crystal & system & functional & remark & result \\
\hline
thermal ALD cycle MoCl$_4$/purge/O$_2$/purge/H$_2$/purge for Mo growth on Mo(321) & doses: 10 Pa for 2 s then 100 Pa for 10 s then 100 Pa for 10 s, with 5 s purges & a mean-field microkinetic model on RPBE//rev-vdW-DF2 (worse than guessing on published processes) & this model missed its lab check; every site acts as a step edge in the model; saturation is unsure, as dense layers rebuild the surface; no growth of Mo, with solid Mo4O11 favoured; that may be false, as this functional puts deposition too far uphill & net Mo growth per cycle at 100 °C 0.00 atoms/nm²; net Mo growth per cycle at 200 °C 0.00 atoms/nm²; net Mo growth per cycle at 300 °C 0.00 atoms/nm² \\
thermal AB-cycle ALD of Mo$_3$Si (A = MoI$_4$, B = SiH$_2$Cl$_2$) on Si-terminated Mo$_3$Si(110) & doses: 10 Pa for 2 s then 100 Pa for 10 s, with 5 s purges & a mean-field microkinetic model on r2SCAN+rVV10//rev-vdW-DF2 (worse than guessing on published processes) & this model missed its lab check; growth from the precursor alone may be false; some by-products' volatility is assumed; self-limited growth, off the film's composition & net Mo growth per cycle at 100 °C 0.25 atoms/nm²; net Si growth per cycle at 100 °C 0.50 atoms/nm² \\